[PBEsol] Cr1 Ga1 Ir1 Ru1 (space group F-43m, #216) (remark: not the ground state): lowest zone-centre optic mode frequency (negative when imaginary) = 192.6 cm^-1